First-principles data

Formula	Symmetry	Case	Functional	out-of-plane strain normal to (110) [%]
BaZnCd6	P4/mmm	+1% biaxial strain in the (110) plane	r2SCAN	-1.229
ThCuPO	P4/nmm	+1% (110) biaxial strain	r2SCAN	-0.774
Ti4NiAg	P4/mmm	-2% biaxial strain in the (110) plane	r2SCAN	2.282
chalcopyrite ZnSnP2	-	+3% (110) biaxial strain	HSE06	-1.561